Computed values

With HSE06, we obtain for Sn2P2S6 in P21/c a computed E_g^dir of 2.39 eV.